First-principles data

crystal	symmetry	theory	remark	excess enthalpy over a mechanical mixture of R3m CdSnAsSb and R3m CdPbAsSb [meV/atom]
Cd3SnPb2As3Sb3	Cm	r2SCAN+rVV10+SOC	doubtful: it includes the strain energy of another functional's geometry	-0.388